First-principles data

1/2[1-10](110) slip in TiN (titanium mononitride) (Fm-3m, no. 225) (under 2% tensile biaxial strain in the plane) was studied in RPBE on r2SCAN geometries (remark: not checked against measurements), where its unstable stacking-fault energy, relaxed only along the normal equals 1066 mJ/m².

Slip by 1/6[11-2] on (111) in Ag (Fm-3m) (under 3% compressive strain along the plane's normal, counting the work against that constant stress) was studied in RPBE on r2SCAN geometries (remark: not checked against measurements), where its unstable stacking-fault energy, relaxed only along the normal equals 124 mJ/m² and its γ-surface energy at the full slip vector, atoms relaxed only perpendicular to the slip plane equals 25.2 mJ/m².

1/6[-1-12](111) slip in TaC (tantalum monocarbide) (Fm-3m, no. 225) was studied in DFT-r2SCAN (remark: not checked against measurements), where its unstable stacking-fault energy, relaxed only along the normal equals 1685 mJ/m², its fractional slip displacement at the energy maximum, relaxed only along the plane normal equals 0.53, its peak restoring shear stress from the GSFE curve, normal-only relaxation equals 27.13 GPa and its γ-surface energy at the full slip vector, atoms relaxed only perpendicular to the slip plane equals 606 mJ/m².

Within DFT-r2SCAN, 1/2[10-1](111) slip in TiAl (titanium monoaluminide) (P4/mmm, no. 123) (remark: not checked against measurements; a lower, probably false magnetic state was set aside) is found to have an unstable stacking-fault energy, also relaxed sideways of 829 mJ/m² and a u_max/u_slip on the γ-line, relaxed both normal to the plane and sideways of 0.9.

Within RPBE on r2SCAN geometries, [100](010) slip in ZrSi2 (zirconium disilicide) (Cmcm, no. 63) (between atomic planes 1.54 Å apart, axes c < a < b) (remark: not checked against measurements) is found to have an unstable stacking-fault energy, relaxed only along the normal of 2026 mJ/m².

1/3[11-20](0001) slip in Al2O3 (aluminium oxide) (R-3c, no. 167) (between atomic planes 0.48 Å apart) was studied in DFT-r2SCAN (remark: not checked against measurements; the true top may lie between two points), where its unstable stacking-fault energy, also relaxed sideways equals 2540 mJ/m² and its u_max/u_slip on the γ-line, relaxed both normal to the plane and sideways equals 0.6.

Within LDA on r2SCAN geometries, slip by 1/2[1-11] on (110) in MoSi2 (I4/mmm) (between atomic planes 2.33 Å apart, under 3% tensile strain along the plane's normal, counting the work against that constant stress) (remark: not checked against measurements) is found to have an unstable stacking-fault energy, relaxed only along the normal of 2111 mJ/m².

1/2[1-10](110) slip in ZrC (zirconium monocarbide) (Fm-3m, no. 225) was studied in RPBE on r2SCAN geometries (remark: not checked against measurements), where its unstable stacking-fault energy, relaxed only along the normal equals 1962 mJ/m².

Slip by 1/2[1-10] on (111) in GaSb (F-43m) (in the shuffle set, with 10×10²⁰ free holes per cm³) was studied in DFT-r2SCAN (remark: not checked against measurements), where its unstable stacking-fault energy, also relaxed sideways equals 961 mJ/m² and its u_max/u_slip on the γ-line, relaxed both normal to the plane and sideways equals 0.5.

Within PBEsol on r2SCAN geometries, 1/2[1-10](110) slip in InSb (indium(III) antimonide) (F-43m, no. 216) (remark: not checked against measurements) is found to have an unstable stacking-fault energy, also relaxed sideways of 718 mJ/m².

Slip by 1/3[-1-123] on (11-22) in Ti (P63/mmc) was studied in PBEsol on r2SCAN geometries (remark: not checked against measurements), where its unstable stacking-fault energy, also relaxed sideways equals 830 mJ/m².

Within PBEsol on r2SCAN geometries, [010](201) slip in Ag3Sn (Pmmn, no. 59) (between atomic planes 1.70 Å apart, axes b < c < a) (remark: not checked against measurements) is found to have an unstable stacking-fault energy, relaxed only along the normal of 864 mJ/m².

Slip by 1/2[1-10] on (111) in InP (F-43m) (in the shuffle set, with 2×10²⁰ free electrons per cm³) was studied in PBEsol on r2SCAN geometries (remark: not checked against measurements), where its unstable stacking-fault energy, also relaxed sideways equals 747 mJ/m².

1/3[1-100](0001) slip in Ru (ruthenium metal) (P63/mmc, no. 194) was studied in LDA on r2SCAN geometries (remark: not checked against measurements), where its unstable stacking-fault energy, relaxed only along the normal equals 1086 mJ/m² and its γ-surface energy at the full slip vector, atoms relaxed only perpendicular to the slip plane equals 687 mJ/m².

Within DFT-r2SCAN, slip by 1/2[1-10] on (111) in Ni3Ga (Pm-3m) (between atomic planes 2.04 Å apart) (remark: not checked against measurements) is found to have an unstable stacking-fault energy, relaxed only along the normal of 790 mJ/m², a fractional slip displacement at the energy maximum, relaxed only along the plane normal of 0.53, a peak restoring shear stress from the GSFE curve, normal-only relaxation of 9.55 GPa and a γ-surface energy at the full slip vector, atoms relaxed only perpendicular to the slip plane of 169 mJ/m².

Within PBEsol on r2SCAN geometries, 1/6[11-2](111) slip in InAs (indium(III) arsenide) (F-43m, no. 216) (in the glide set) (remark: not checked against measurements) is found to have an unstable stacking-fault energy, relaxed only along the normal of 1031 mJ/m² and a γ-surface energy at the full slip vector, atoms relaxed only perpendicular to the slip plane of 35.3 mJ/m².